DFT results

| formula | space group | system | method | remark | result |
|---|---|---|---|---|---|
| In₃PSb₂ | P-3m1, trigonal | neutral antisite P on the Sb sublattice, 24-atom supercell | GGA-PBEsol | - | electronic density of states near the Fermi level (within about 0.4 eV) 0.458 states/eV per atom |
| Sr₂Au₃Zn₄Al | P-4m2, tetragonal | neutral missing Sr atom, 30-atom supercell | GGA-PBEsol | doubtful: it relaxed to a cell whose proportions differ from the given one's by over 8% | electronic density of states near the Fermi level (within about 0.4 eV) 0.416 states/eV per atom |
| VCo₃ | Pm-3m, cubic | - | r²SCAN+rVV10 | - | electronic density of states near the Fermi level (within about 0.4 eV) 0.801 states/eV per atom |
| Ba3FeTa2O9 | P-3m1 | neutral Ba vacancy (site 1 of 2), 30-atom cell | WC | - | electronic density of states near the Fermi level (within about 0.4 eV) 0.022 states/eV per atom; spin polarisation near the Fermi level 3.52 %; net spin magnetization integrated over the cell 9.99 μB; maximum atom-resolved spin moment 4.021 μB |
| rock-salt tin arsenide | - | neutral H interstitial, 32-atom supercell | GGA-PBEsol | - | electronic density of states near the Fermi level (within about 0.4 eV) 0.346 states/eV per atom |
| Sr₂Ir₂InSi | P4mm, tetragonal | neutral missing Sr atom (9-fold site), 24-atom supercell | r²SCAN | - | electronic density of states near the Fermi level (within about 0.4 eV) 0.367 states/eV per atom |
| La₄BiTe₇ | P-4m2, tetragonal | - | v2-sregTM | doubtful | electronic density of states near the Fermi level (within about 0.4 eV) 0.201 states/eV per atom |
| W₂GeSi₃ | P2₁/m, monoclinic | - | GGA-PBEsol | - | electronic density of states near the Fermi level (within about 0.4 eV) 0.158 states/eV per atom |
| ScHfAl4 | F-43m | - | r²SCAN | - | electronic density of states near the Fermi level (within about 0.4 eV) 0.367 states/eV per atom |
| ScSe | P-6m2 | S substituting for Se, 1 in 18 | HSEsol | - | electronic density of states near the Fermi level (within about 0.4 eV) 0.879 states/eV per atom |
| Ti₄GeC₂P | P-6m2, hexagonal | neutral antisite P on the Ge sublattice, 32-atom supercell | r²SCAN | - | electronic density of states near the Fermi level (within about 0.4 eV) 0.415 states/eV per atom |
| Zr5CuSb3 | P63/mcm | neutral Cu vacancy, 36-atom cell | WC | - | electronic density of states near the Fermi level (within about 0.4 eV) 0.663 states/eV per atom |